First-principles data

r2SCAN+rVV10 predicts that the reaction Ru(tmm)(CO)3 → Ru(tmm)(CO)2* + CO (Ru(tmm)(CO)3 = tricarbonyl(trimethylenemethane)ruthenium) at a full inhibitor layer of aniline (bound by aniline → aniline*; 3.3 per nm²) on HfO2 (amorphous, 6.7 surface F per nm²) (cell footprint 1.19 nm²) (remark: not checked against measurements; from a constrained structure, not a true saddle; one patch of a glass that a learned potential made; the slab has a lower form) has a transition-state energy (relative to the separated reactants) of 1.91 eV, an activation barrier (from the adsorbed state) of 2.52 eV and a shift of the transition-state energy by the inhibitor (inhibited less uninhibited surface, each at its best site) of 1.28 eV.